Computed values

| compound | symmetry | method | remark | result |
|---|---|---|---|---|
| blue gold (AuIn₂) | - | r2SCAN | - | mean Bader basin volume V_Bader of Au 26.5 Å3; mean Bader basin volume V_Bader of In 22.2 Å3 |
| trigonal Ca₂NiMnO₆ | P312, No. 149 | r2SCAN+U | - | width of the fully spin-polarized energy window below the VBM 0.12 eV; width of the fully spin-polarized energy window above the CBM 0.06 eV |
| orthorhombic TaNb₆Sb | Amm2, No. 38 | r2SCAN | - | CIE 1976 lightness 79; a* value 3; CIELAB b* 4; C* (CIELAB color) 5 |
| tetragonal W₂Ga₅ | P4/mbm, No. 127 | r2SCAN | metallic, and in good metals electrons carry most of the heat | K/G 2.08; speed of sound (longitudinal) 4.91 km s⁻¹; transverse acoustic velocity 2.66 km s⁻¹; mean sound velocity vm 2.97 km s⁻¹; θ_Debye 351 K; amorphous limit of the lattice thermal conductivity 0.90 W m⁻¹ K⁻¹ |
| Nb5MoSb2 | P-4m2 | r2SCAN | - | volume per atom 18 Å3/atom |
| Na2UO2Cl4 | C2/m | r2SCAN+rVV10 shifted to the HSE06 gap | - | threshold energy for direct absorption of 1 per micrometer 4.26 eV; calculated onset energy in excess of the band gap Eg 0.17 eV; threshold energy for direct absorption of 10 per micrometer 4.35 eV; coefficient of direct absorption for 589 nm light 0.00 per μm; ideal solar cell efficiency η (thickness L = 0.5 μm, direct absorption) 0.0 % |
| tetragonal LiGdCu₂F₈ | I422, No. 97 | r2SCAN+U | - | mean Bader basin volume V_Bader of Li 3.7 Å3; mean Bader basin volume V_Bader of Gd 13.5 Å3; mean Bader basin volume V_Bader of Cu 9.8 Å3; mean Bader basin volume V_Bader of F 13.3 Å3 |
| monoclinic VW₂MoCr | P2₁/m, No. 11 | r2SCAN | - | mean Bader basin volume V_Bader of V 10.7 Å3; mean Bader basin volume V_Bader of W 16.8 Å3; mean Bader basin volume V_Bader of Mo 16.3 Å3; mean Bader basin volume V_Bader of Cr 12.0 Å3 |